DFT results

tetragonal GaGeAsO6 (#102) was studied in DFT (r2SCAN), where its shear modulus equals 137 GPa and its Young's modulus equals 345 GPa.